DFT results

Formula; Method; dNN(Au) at the step foot [Å]; qB at the foot of the step [e]; Hirshfeld spin moment, absolute value, at the step's foot [μ_B]
individual In adatom at the Au(111) B-step with triangular microfacets; r2SCAN+rVV10; 2.81; 0.66; 0.00